DFT results

## Fe4Ni [R-3m]
PBE results
remark: doubtful
magnetic moment: 2.18 μ_B/atom
lab value: Fe0.8Ni0.2 (alloy): saturation moment per atom = 2.22 μB

## cubic MgMn2S4 [#227], -4.5% axial strain in the [110] direction
PBE results
magnetic moment: 0.58 μ_B/atom

## trigonal Cu2V4O9 [#165]
PBE+U results
magnetic moment: 0.27 μ_B/atom

## orthorhombic ordered VSe1.5Te0.5 [#31]
PBE+D3(BJ) results
magnetic moment: 0.28 μ_B/atom

## CrAsSe4, sheet, +1.5% biaxial strain in its plane
LDA results
magnetic moment: 0.30 μ_B/atom

## rhombohedral TiBiFe2O6 [#146], at p = 12 GPa
revPBE results
magnetic moment: 0.00 μ_B/atom

## cubic Mn4Al13P4 [#216]
PBE results
magnetic moment: 0.24 μ_B/atom

## FeNbO4 [Cmmm]
PBE results
remark: not the ground state
magnetic moment: 0.82 μ_B/atom